formula, space group, case, functional, result
Eu3Bi2S4F4, #139, "2D sheet, 2-layer-thick film", HSE06+D3(BJ), density of states N(E) averaged over approximately EF ± 0.2 eV 0.514 states/eV per atom; spin polarization ratio near the Fermi energy 79.28 %; maximum local spin moment 6.873 Bohr magnetons
Ag4Cu, #87, -, HSE12, density of states N(E) averaged over approximately EF ± 0.2 eV 0.218 states/eV per atom
Y2PTe, #194, "(11-20) surface, 8.1 Å thin film", r²SCAN+SOC, density of states N(E) averaged over approximately EF ± 0.2 eV 0.488 states/eV per atom
ZrTa3Al2C2, #156, -, vdW-DF3-opt2, density of states N(E) averaged over approximately EF ± 0.2 eV 0.347 states/eV per atom